With r2SCAN+SOC, we obtain for Rh2CuV (#225) (remark: doubtful: the average over energy may be far from the value at the Fermi level itself, and can even change the other way) an average DOS within approximately ±0.2 eV of the Fermi level of 0.362 states/eV per atom. Calculations on LuTaC2 (#166) with DFT-HSE06 yield an average DOS within approximately ±0.2 eV of the Fermi level of 0.108 states/eV per atom. Calculations on In2BAlSb4 (Pm) with DFT-HSE06 yield an average DOS within approximately ±0.2 eV of the Fermi level of 0.030 states/eV per atom. With SCAN, we obtain for YZn2Al (#166) (constrained to the YPd2Al lattice) an average DOS within approximately ±0.2 eV of the Fermi level of 0.399 states/eV per atom and a mean Fermi velocity ⟨vF⟩ of 6.700 10⁵ m/s. With DFT-HSE06, we obtain for CrB-type NiB an average DOS within approximately ±0.2 eV of the Fermi level of 0.181 states/eV per atom and a mean Fermi velocity ⟨vF⟩ of 7.465 10⁵ m/s. With DFT-PBEsol, we obtain for Y2Pt2In (#71) an average DOS within approximately ±0.2 eV of the Fermi level of 0.582 states/eV per atom, a Voigt–Reuss–Hill shear modulus of 38.67 GPa, a polycrystalline Young's modulus (Hill) of 104.4 GPa, a ν (Hill average) of 0.350, a longitudinal wave velocity of the polycrystalline aggregate of 3.973 km/s and a transverse sound velocity vt of the polycrystalline aggregate of 1.910 km/s. Calculations on Ti2NbMoAl4 (#47) with DFT-PBEsol yield an average DOS within approximately ±0.2 eV of the Fermi level of 0.558 states/eV per atom. With DFT-r2SCAN, we obtain for Ca4Pt2FeNiN2 (#139) (-1.6% (001) biaxial strain) an average DOS within approximately ±0.2 eV of the Fermi level of 0.353 states/eV per atom, a spin polarisation in the vicinity of the Fermi level of 34.71 %, a largest atomic spin magnetic moment of 2.474 Bohr magnetons, a ΔE vs. the undeformed cell of 22.50 meV per atom and a half-trace of the in-plane stress tensor (compression negative) of -2.231 GPa. Calculations on YLa2Ga3 (P4/mmm) with DFT (LDA) yield an average DOS within approximately ±0.2 eV of the Fermi level of 0.479 states/eV per atom. Calculations on MoSe2 (#136) with TM yield an average DOS within approximately ±0.2 eV of the Fermi level of 0.621 states/eV per atom. With DFT (LDA), we obtain for V3Cu2 (I4/mmm) (at 3 GPa) an average DOS within approximately ±0.2 eV of the Fermi level of 0.704 states/eV per atom. Calculations on PdNiSn (#129) with HISS yield an average DOS within approximately ±0.2 eV of the Fermi level of 0.153 states/eV per atom. With HSE03, we obtain for RhNiZn2 (#123) an average DOS within approximately ±0.2 eV of the Fermi level of 0.263 states/eV per atom and a mean Fermi velocity ⟨vF⟩ of 6.161 10⁵ m/s. With DFT (LDA), we obtain for Cr2Sn (#139) an average DOS within approximately ±0.2 eV of the Fermi level of 0.787 states/eV per atom and a mean Fermi velocity ⟨vF⟩ of 3.459 10⁵ m/s. Calculations on LaZrAs (#129) with DFT-HSE06 yield an average DOS within approximately ±0.2 eV of the Fermi level of 0.678 states/eV per atom. With rVV10, we obtain for Zr2IClBr4 (#6) an average DOS within approximately ±0.2 eV of the Fermi level of 0.511 states/eV per atom. Calculations on Sr2Ca (#166) with DFT-HSE06 yield an average DOS within approximately ±0.2 eV of the Fermi level of 1.042 states/eV per atom and a mean Fermi velocity ⟨vF⟩ of 3.769 10⁵ m/s. With DFT-r2SCAN, we obtain for BaNa2La (#123) an average DOS within approximately ±0.2 eV of the Fermi level of 1.240 states/eV per atom, a C11 of 22.89 GPa, a C12 of 2.48 GPa, a C13 of 8.07 GPa, a C33 of 18.55 GPa and a C44 of 6.98 GPa. Calculations on AgTi4SnC2 (#187) with mBEEF yield an average DOS within approximately ±0.2 eV of the Fermi level of 0.573 states/eV per atom. Calculations on Pt3Si2 (P-3m1) (on the lattice of Ir3Si2) with DFT-PBEsol yield an average DOS within approximately ±0.2 eV of the Fermi level of 0.591 states/eV per atom, a direction-averaged Drude plasma frequency of 6.575 eV, an unscreened plasma energy in the basal plane of 6.714 eV, a Drude plasma energy ħω_p along the c axis of 6.289 eV, an orientation-averaged ρλ product of 7.621 10⁻¹⁶ Ω m² and a product of resistivity and electron mean free path in the ab plane of 7.365 10⁻¹⁶ Ω m². Calculations on NbRh2Al3 (#123) (+2% (001) biaxial strain) with DFT-HSE06 yield an average DOS within approximately ±0.2 eV of the Fermi level of 0.339 states/eV per atom, a ΔE vs. the undeformed cell of 11.23 meV per atom and a half-trace of the in-plane stress tensor (compression negative) of 6.110 GPa. With DFT-PBEsol, we obtain for Zr4FeNi (#123) an average DOS within approximately ±0.2 eV of the Fermi level of 1.112 states/eV per atom, a spin polarisation in the vicinity of the Fermi level of -0.87 %, a Voigt–Reuss–Hill shear modulus of 41.53 GPa, a polycrystalline Young's modulus (Hill) of 112.3 GPa, a C11 of 202.1 GPa and a C12 of 81.09 GPa. Calculations on Mo5RuAgAl (#25) with DFT-r2SCAN yield an average DOS within approximately ±0.2 eV of the Fermi level of 0.601 states/eV per atom. Calculations on MgLaNi4 (F-43m) with DFT-HSE06 yield an average DOS within approximately ±0.2 eV of the Fermi level of 0.466 states/eV per atom. Calculations on CoRh4Al5 (#83) with HSE12s+SOC yield an average DOS within approximately ±0.2 eV of the Fermi level of 0.193 states/eV per atom. Calculations on MnPd5 (#189) with DFT-r2SCAN (remark: not the ground state) yield an average DOS within approximately ±0.2 eV of the Fermi level of 0.929 states/eV per atom, a spin polarisation in the vicinity of the Fermi level of -27.66 %, a Voigt–Reuss–Hill shear modulus of 51.93 GPa, a polycrystalline Young's modulus (Hill) of 141.2 GPa, a C11 of 242.3 GPa and a C12 of 141.5 GPa. With r2SCAN+SOC, we obtain for CaScCu2Ge2 (P-3m1) an average DOS within approximately ±0.2 eV of the Fermi level of 0.401 states/eV per atom. Calculations on Sc2Zr3Zn2 (R3m) with DFT-PBEsol (remark: doubtful: the average over energy may be far from the value at the Fermi level itself, and can even change the other way) yield an average DOS within approximately ±0.2 eV of the Fermi level of 0.624 states/eV per atom. With HSEsol, we obtain for PtIn2 (Fm-3m) (+3% shear strain between [110] and [001]) an average DOS within approximately ±0.2 eV of the Fermi level of 0.323 states/eV per atom, a mean Fermi velocity ⟨vF⟩ of 13.34 10⁵ m/s, a ΔE vs. the undeformed cell of 2.812 meV per atom and a shearing stress of 1.410 GPa. Calculations on TaV2SiC4 (#156) (+1% (10-10) biaxial strain) with DFT-PBEsol yield an average DOS within approximately ±0.2 eV of the Fermi level of 0.618 states/eV per atom, a ΔE vs. the undeformed cell of 2.653 meV per atom and a half-trace of the in-plane stress tensor (compression negative) of 3.598 GPa. Calculations on SrAgGa2Sn (Imm2) with BLYP yield an average DOS within approximately ±0.2 eV of the Fermi level of 0.357 states/eV per atom. Calculations on XA-type Fe2CoSi (+1.5% (001) biaxial strain) with DFT-PBEsol yield an average DOS within approximately ±0.2 eV of the Fermi level of 0.410 states/eV per atom, a mean Fermi velocity ⟨vF⟩ of 4.048 10⁵ m/s, a spin polarisation in the vicinity of the Fermi level of 41.04 %, a largest atomic spin magnetic moment of 2.635 Bohr magnetons, a ΔE vs. the undeformed cell of 3.688 meV per atom and a half-trace of the in-plane stress tensor (compression negative) of 3.745 GPa.